Simulation summary

At the r²SCAN level, tetragonal Sc5Rh4Ag in #123 shows a crystallographic density D_x of 7.17 g/cc, a ΔE vs. competing phases of 0 meV per atom, an E_coh per atom of 5.39 eV per atom and a DOS(E_F) of 0.38 per eV per atom.
At the r2SCAN+rVV10 level, CsLuHgTe3 in Cmcm shows an atomic volume of 36 Å³/atom.